{"formula": "epsilon-elemental iron", "case": "(11-20)-plane biaxial strain: -0.75%", "xc": "HSE", "remark": "without LO-TO splitting", "maximum zone-center phonon frequency (no LO-TO splitting) [cm⁻¹]": 357}
{"formula": "Ti2ZnPb", "sg": "P4/mmm", "case": "keeping the Ti2ZnGa lattice", "xc": "r²SCAN", "lowest optical phonon frequency at Γ (imaginary shown as negative) [cm⁻¹]": 160.8}